{"compound": "Si(100)-(2×1):H with one H on each dimer atom", "system": "etch step (*Si)2(*SiH)SiF + HF(g) + H2O(g) → (*Si)2SiF2 + *SiH2 + H2O(g) (HF breaking the Si-Si dimer bond, with H2O as the proton's relay), 1.18 nm^2 surface supercell", "method": "rev-vdW-DF2//r²SCAN+rVV10", "remark": "r2SCAN+rVV10 missed its lab check on barriers", "intrinsic activation energy (relative to the adsorbed reactant) [eV]": 1.04, "relative energy of the transition state, with the separated reactants as zero [eV]": 0.29, "reverse barrier from the adsorbed products [eV]": 1.92}
{"compound": "α-cristobalite SiO2(101) with 4.9 single silanols per nm²", "system": "reaction O-Zr(C5H5)(NMe2)2* → O-ZrH(C5H5)(NMe2)* + MeN=CH2 (β-hydride elimination; following O-H* + ZrCp(NMe2)3 → O-Zr(C5H5)(NMe2)2* + HNMe2; the grafted Zr is bonded to one O of the surface), 1.63 nm² cell", "method": "ωB97M-V//r²SCAN+rVV10", "remark": "not checked against measurements", "E_a [eV]": 2.00, "reverse barrier from the adsorbed products [eV]": 0.34, "overall reaction barrier, maximum energy rise from any state to a subsequent state, including product desorption [eV]": 2.30}